Crystal & Space group & Case & Theory & Work function [eV] \\
\hline
Cu3Ga & Pmmn & (001) surface & r2SCAN & 4.6 \\
Mg$_3$Ni$_2$Al$_9$ intermetallic & No. 71 & (011) slab, spin-restricted & r2SCAN+rVV10 & 3.9 \\
zirconium tantalum nitride (ZrTaN) & No. 129 & (210) slab & r2SCAN & 3.4 \\
Pt2CuSn4 & R-3m & (0001) surface & r2SCAN+rVV10 & 4.4 \\